DFT results

With HSE06 hybrid DFT, we obtain for Al4Cr3Cu4W (I4mm) a heat of formation of 0.1 eV per atom.
Calculations on BaAg2S2 (I41/amd) with DFT (PBEsol) yield a heat of formation of -0.9 eV per atom.